First-principles data

Calculations on Ba₂NbPbO₆ [P4/mmm] with SCAN (remark: doubtful: it includes the strain energy of another functional's geometry) yield a formation energy per atom of -2.6 eV atom⁻¹.